First-principles data

formula & case & theory & remark & result \\
\hline
OH-terminated amorphous InGaZnO$_4$ (6.9 OH nm⁻²) & W atom (in a molecule with no bond to the surface; bonded to 6 C) of intact adsorbed W(CO)6, adsorption density 0.86 nm⁻² & HSE06 ΔSCF on r²SCAN+rVV10 geometries & its lab check passed, but had no case like this; one small patch, and a learned potential made the glass; the surface is metastable, as it has a lower form; its calibration, in a metal, may not carry over; less sure for a transition metal in a compound & core-level W 4f7/2 binding energy (from the vacuum level of the adsorbate-free surface, calibrated to one measured line) 36.68 eV \\
surface-hydroxylated m-HfO$_2$(-111) (2.3 OH_t and 2.3 OH_br per nm²) & W atom (in C5O5W; bonded to 5 C, and to O of the surface) of the adsorbed product of the step W(CO)6 → W(CO)5* + CO, adsorption density 0.76 nm⁻² & r²SCAN ΔSCF on r²SCAN+rVV10 geometries & its lab check passed, but had no case like this; its calibration, in a metal, may not carry over; the product may have lower forms; less sure for a transition metal in a compound & core-level W 4f7/2 binding energy (from the vacuum level of the adsorbate-free surface, calibrated to one measured line) 36.79 eV \\
W(110) surface with a 1/2 ML (2×1) oxygen overlayer in threefold sites & surface W atom (bonded to H, O and 10 W; 1.1 Å below the adsorbate-free surface's top heavy atom) beside the adsorbed product of the step NH3 → NH2* + H* (NH3 dissociates at a bond to H), adsorption density 0.88 nm⁻² & r²SCAN ΔSCF on r²SCAN+rVV10 geometries & its lab check passed, but had no case like this; the product may have lower forms & core-level W 4f7/2 binding energy (from the Fermi level, calibrated to one measured line) 31.58 eV; core-level W 4f7/2 binding-energy shift (relative to the substrate's own line) 0.19 eV; initial-state part of the W 4f7/2 shift (relative to the substrate's own line) 0.30 eV; final-state (screening) part of the W 4f7/2 shift (relative to the substrate's own line) -0.11 eV \\
α-cristobalite SiO2(101) with 4.9 single silanols per nm² & W atom (in CH3F4W; bonded to 4 F and C, and to O of the surface) of the adsorbed product of the step O-WF5* + AlMe3 → O-WMeF4* + AlMe2F (earlier: WF6 binds at O-H and loses F as HF), coverage 0.61 per nm² & PBEsol ΔSCF on r²SCAN+rVV10 geometries & its lab check passed, but had no case like this; its calibration, in a metal, may not carry over; the product may have lower forms; less sure, as electrons probably drifted into a level that the hole pulls down; functionals disagree widely; less sure for a transition metal in a compound & core-level W 4f7/2 binding energy (from the vacuum level of the adsorbate-free surface, calibrated to one measured line) 42.52 eV \\
adsorbate-free Ta(110) & W atom (in Cl3W; bonded to 3 Cl, and to 4 Ta of the surface) of the adsorbed product of the step WCl4* → WCl3* + Cl* (earlier: WCl5 dissociates at its bond to Cl), adsorption density 0.81 nm⁻² & RPBE ΔSCF on r²SCAN+rVV10 geometries & its lab check passed, but had no case like this; its calibration, in a metal, may not carry over; the product may have lower forms; less sure for a transition metal in a compound & core-level W 4f7/2 binding energy (from the Fermi level, calibrated to one measured line) 30.85 eV \\
bare wurtzite ZnO(10-10) & W atom (in F5W; bonded to 5 F, and to O of the surface) of the adsorbed product of the step WF6 → WF5* + F*, coverage 0.75 per nm² & PBEsol ΔSCF on r²SCAN+rVV10 geometries & its lab check passed, but had no case like this; its calibration, in a metal, may not carry over; the product may have lower forms; less sure, as electrons probably drifted into a level that the hole pulls down; functionals disagree widely; less sure for a transition metal in a compound & core-level W 4f7/2 binding energy (from the vacuum level of the adsorbate-free surface, calibrated to one measured line) 41.24 eV \\
pristine TiN(100) & W atom (in C5O5W; bonded to 5 C, and to Ti of the surface) of the adsorbed product of the step W(CO)6 → W(CO)5* + CO*, adsorption density 0.86 nm⁻² & RPBE ΔSCF on r²SCAN+rVV10 geometries & its lab check passed, but had no case like this; the program warned about the relaxation's electronic state; its calibration, in a metal, may not carry over; the product may have lower forms; less sure for a transition metal in a compound & core-level W 4f7/2 binding energy (from the Fermi level, calibrated to one measured line) 31.23 eV \\